Calculated properties

1. bond-breaking step that turns adsorbed Al(C2H5)F into adsorbed Al(C2H5) plus fluorine adatom on Al/Co-terminated CoAl(110): rev-vdW-DF2 Al-F distance in the transition state (breaking bond) 2.72 Å, magnitude of the transition state's imaginary frequency (rigid slab) 119 cm-1, net Bader charge on the adsorbate in the transition state 0.09 e, zero-point correction to the forward barrier -0.01 eV